{"compound": "In3Ga2P3Bi2", "space_group": "R3m", "system": "on the lattice of In3Ga2P3Sb2", "method": "HLE17", "density of states within about 0.2 eV of the Fermi energy [states/eV per atom]": 0.100}
{"compound": "orthorhombic Ti2AgAl3", "space_group": "Cmmm, No. 65", "system": "+0.75% equibiaxial strain in (010)", "method": "TM", "density of states within about 0.2 eV of the Fermi energy [states/eV per atom]": 0.493, "E_strained − E_unstrained [meV/atom]": 1.015, "average in-plane stress (tensile positive) [GPa]": 1.534}
{"compound": "rhombohedral MgLaAgAu", "space_group": "R3m, No. 160", "method": "N12-SX", "density of states within about 0.2 eV of the Fermi energy [states/eV per atom]": 0.588, "mean Fermi velocity ⟨vF⟩ [10⁵ m/s]": 6.397}
{"compound": "tetragonal LaCu2AsP", "space_group": "I4mm, No. 107", "system": "at the lattice parameters of LaRu2AsP", "method": "MS1", "density of states within about 0.2 eV of the Fermi energy [states/eV per atom]": 0.335}